- N hopping along Si²⁺-O-Si³⁺ at a Si(001)/SiO2 interface, model B (across 24: Si-O-Si 152°): PET-MAD (a learned potential) formation energy referenced to the atom in crystalline Si 2.70 eV, E_mig 0.0220 eV
- O/Pt(1 ML)/Ir/Pd(111) (ε = +0.5%): BEEF-vdW (Quantum ESPRESSO, k points: 12) O adsorption energy at 1/4 ML coverage -0.892 eV, incremental adsorption energy of O from 1/4 to 1/2 ML coverage -0.538 eV, adsorption energy E_ads of the O added between 1/2 and 1 ML 0.175 eV, perpendicular O–substrate stretch at θ = 1/4 ML 413 1/cm
- Σ3(111) Mo GB with C inserted in cavity 1: r²SCAN mean segregation energy ΔE_seg per point defect -2.16 eV, excess volume 0.450 Å, specific resistance 1.034 fΩ m²
- a (10-12) grain boundary in Ru with C in hole 2 and O for its tight atom: PET-MAD (a learned potential) mean segregation energy ΔE_seg per point defect -0.991 eV, γ_GB -1.11 J m⁻², excess volume 0.864 Å
- a Σ13(134) grain boundary in Cu with O in hole 1: PET-MAD (a learned potential) mean segregation energy ΔE_seg per point defect -0.978 eV, excess volume 0.454 Å
- As-on-Ge defect in atomic layer 1 (site 2, next to 2 Ge and 2 Si atoms) of the Si0.5Ge0.5/amorphous Ti0.50(Si,Ge)0.50 junction, sample 7: HSE06 + SOC segregation energy relative to the bulk -0.705 eV, electron SBH shift -0.486 eV
- a-Pt0.50Si0.50/Si interface model 1 with Se_Si in plane 1 (site 1, 4 Si in the first shell): HSE06 (VASP, unrelaxed) segregation energy relative to the bulk -1.49 eV, electron SBH shift -0.663 eV
- In for Si in plane 1 (site 4, with 4 Ti and 4 Si as neighbours) at a contact of amorphous Ti0.50Si0.50 on Si, sample 3: r²SCAN (VASP, relaxed) segregation energy relative to the bulk -1.27 eV, electron SBH shift 0.0511 eV, dopant-induced volume change 8.55 Å^3
- Cu Σ3(111) grain boundary with vacancies at both the loose site and the tight site (3-fold supercell): r²SCAN (CP2K, on a learned potential's structure) specific resistance 0.3673 fΩ m²
- Si migration along the Si⁰–Sn–O pathway (Sn substituted for Si³⁺) at the Si(110)/SiO2 interface (model D, entry 7, Si–Si distance 2.23 Å, Si–O–Si angle 127°): r²SCAN (CP2K, on a learned potential's structure) net energy change on hopping 1.89 eV, E_mig 2.46 eV
- 3-fold supercell of the Σ5(310) GB in Cu containing S at interstitial position 1: PET-MAD (a learned potential) mean segregation energy ΔE_seg per point defect -0.47 eV, excess volume 0.473 Å
- a-Ni0.50Si0.50/Si interface model 4 with As_Si in plane 2 (site 3, 4 Si in the first shell): a tunnelling model on r²SCAN (VASP, relaxed) log10 of the specific contact resistance in Ω cm² -9.27
- Mo Σ11(113) GB + C_i (site 1) + S_i (site 3) + Mo vacancy (loose site): r²SCAN mean segregation energy ΔE_seg per point defect -1.15 eV, γ_GB 1.84 J m⁻², excess volume 1.09 Å, specific resistance 1.033 fΩ m²
- Σ17(223) boundary in copper with P inserted in cavity 1 and Si in cavity 2: r²SCAN (our DFT code, relaxing) mean segregation energy ΔE_seg per point defect -0.137 eV, γ_GB 0.547 J m⁻², excess volume 1.02 Å, specific resistance 0.4605 fΩ m²
- chemisorbed O on 1 ML Rh/Pt(111) after dosing 1000 L of O2 at 250 K: kinetic Monte Carlo on r²SCAN (VASP) atomic oxygen coverage Θ 0.68 ML
- oxygen on Sc(0001) at +3.5% strain: PET-MAD (a learned potential) O adsorption energy at 1/4 ML coverage -7.55 eV, incremental adsorption energy of O from 1/4 to 1/2 ML coverage -7.43 eV, adsorption energy E_ads of the O added between 1/2 and 1 ML -7.48 eV, perpendicular O–substrate stretch at θ = 1/4 ML 102 1/cm